{"formula": "VFeNi2", "sg": "P4/mmm", "xc": "LDA", "remark": "doubtful", "electronic density of states near the Fermi level (within about 0.2 eV) [states/eV per atom]": 0.829, "average electron speed at the Fermi level [10⁵ m/s]": 1.857, "spin polarisation near the Fermi level [%]": -80.82, "max. atomic spin moment ms [μB]": 1.234}
{"formula": "CdScSbS", "sg": "R3m", "xc": "MACE-MPA-0 (machine-learned potential)", "remark": "without LO-TO splitting", "highest optical phonon frequency at Γ [1/cm]": 314}
{"formula": "AgCd2AlS4", "sg": "I-42m", "xc": "GGA-PBEsol", "remark": "without LO-TO splitting", "highest optical phonon frequency at Γ [1/cm]": 423}
{"formula": "CuGe2O5", "sg": "P-1", "xc": "BLYP+D3(BJ)", "max. atomic spin moment ms [μB]": 0.597}